Calculated properties

[PET-MAD-S 1.6 (machine-learned potential)] CrB-type LaGa(100) slab, 4.5 Å thick film: surface energy σ = 1.01 J m-2
[optPBE-vdW] Fe4Si7Ge [Imm2]: mixing energy relative to FeGe2 and FeSi2 in the P42/mnm structure = 6.986 meV per atom